DFT results

| Crystal | Space group | Case | Functional | Remark | Result |
|---|---|---|---|---|---|
| 2H-molybdenum sulfide selenide | P63mc | antisite Se on the Mo sublattice (Se_Mo) | r²SCAN+rVV10 with HSE06 band edges | further charges may be stable | transition level above valence band (0/-1) 0.71 eV; transition level below conduction band (0/-1) 0.65 eV; transition level above valence band (-1/-2) 1.27 eV; transition level below conduction band (-1/-2) 0.09 eV |
| IrSbS0.75Te0.25 | P213 | random alloy | HSE06 | - | gaps to the conduction edge at other points (near k = (0.2, 0.2, 0)) 1.92 eV; gaps to the conduction edge at other points (near k = (0.48, 0.48, 0.48)) 1.99 eV; gaps to the conduction edge at other points (near k = (0.2, 0, 0)) 2.00 eV |
| stannite-type Cu2HgGeS4 | - | (110) surface plane, terminated by half a layer of Cu over S | r2SCAN | - | outer atoms move out from slab middle (Cu) -0.70 Å |
| La3 N2 Sn1 | Pmmn | (011) surface plane, terminated by Sn over La2N | r²SCAN+rVV10 | - | outer atoms move out from slab middle (Sn) -0.17 Å |
| CsTmZnSe3 | Cmcm | Cs on Tm's site, in the growth that favours it most | r²SCAN+rVV10 with HSE06 band edges | further charges may be stable | formation energy with Fermi level in mid gap 1.82 eV |
| alpha-quartz silica | - | Li–N complex (Li_i–N_O) | PBE0 | - | transition level above valence band (+1/0) 2.72 eV |
| GdSc0.5Ga0.5O3 | Pnma | chemically disordered alloy | r2SCAN | - | mean nearest neighbour distances (Ga–O) 2.01 Å; mean nearest neighbour distances (Sc–O) 2.08 Å |
| Bi2 Ca1 O4 | C2/m | O-site Cl (Cl_O), Wyck. 4i, x/a = 0.37, y/b = 0, z/c = 0.04 | r²SCAN with HSE06 band edges | further charges may be stable | zero phonon line (hole capture at charge 0) 2.62 eV; relaxation energy (hole capture at charge 0) 1.29 eV; mean phonon energy (hole capture at charge 0) 38 meV; lower bound on the Huang Rhys factor (hole capture at charge 0) 33.6; classical barrier to nonradiative capture (hole capture at charge 0) 0.35 eV; emission peak if radiative (hole capture at charge 0) 1.33 eV |
| tetragonal strontium zirconate | I4/mcm | antisite Zr on the Sr sublattice (Zr_Sr) | HSE06 | further charges may be stable; The perfect crystal gains by a distortion that a defect or a carrier set off in another calculation, so it is probably unstable at 0 K, and these numbers are for the undistorted form | transition level above valence band (+2/+1) 4.68 eV; transition level below conduction band (+2/+1) 0.55 eV; transition level above valence band (+1/0) 4.90 eV; transition level below conduction band (+1/0) 0.32 eV |
| LiH2PO3 | Pna21 | (100) surface, ending in O over Li | r2SCAN | - | filled surface states above valence top 0.15 eV; tensile surface stress averaged over directions -0.1 N/m |
| zinc-blende Ge0.5Si0.5 | F-43m | native Si interstitial (Si_i), at the chemical potential limit most favorable to the defect | r²SCAN with HSE06 band edges | - | formation energy with Fermi level in mid gap 3.93 eV |
| ordered BaSe0.5S0.5 | R-3m | (21-34) surface plane, terminated by Ba2SeS over Ba2SeS | r²SCAN+rVV10 | - | calculated gap at face 2.13 eV |
| TiFe2Pt | P4/mmm | (111) surface, ending in TiFe2Pt over TiFe2Pt | r2SCAN | - | surface energy 2.11 J/m2 |
| barium metatantalate (BaTa2O6) | Pbam | single Ba ↔ Ta site swap, charge: 0 | r2SCAN | ends as another defect, in which an exchanged atom lies far from the site that it was given | energy to exchange two nearby atoms 6.08 eV |
| SnBiAs | C2/m | - | r²SCAN+rVV10 | - | nearest neighbours (Sn–As) 2.69 Å; nearest neighbours (Bi–Bi) 3.02 Å |
| La6 Si1 Sn2 | Amm2 | (001) surface plane, terminated by 2 La over 2 Sn | r2SCAN | - | work function 2.69 eV |